optB88-vdW on rev-vdW-DF2 geometries gives an ordered monolayer of the thiol C8H18S (R-SH → RS* + ½ H2, R = octyl) on unmodified molybdenum (110) (areal density 4.77 nm⁻², 1-molecule supercell) (remark: not checked against measurements; noisy by about 0.05 eV) a work function of the surface without the monolayer of 4.84 eV.
optB88-vdW on rev-vdW-DF2 geometries predicts that an ordered monolayer of the thiol C6HF5S (R-SH → RS* + ½ H2, R = pentafluorophenyl) on unmodified copper (111) (areal density 3.64 nm⁻², 2-molecule supercell) (remark: not checked against measurements; noisy by about 0.05 eV) has a work function of the surface without the monolayer of 5.09 eV.